[DFT-r2SCAN] YbNiH2 in P4/mmm: rise of the phonon-limited resistivity with temperature at 300 K in r2SCAN = 0.486 % per K